First-principles data

[PET-OMat-S (machine-learned potential)] Y3Hf3CoHg2 [No. 38]: volume = 24 A^3/atom
[DFT (r2SCAN)] κ-Co3AlC [No. 221]: volume = 10 A^3/atom
[DFT (PBE)] CrB2C2 [No. 58]: volume = 8 A^3/atom
[DFT (r2SCAN)] TiNbRu4Al2 [No. 123], -1% equibiaxial strain in (001): volume = 14 A^3/atom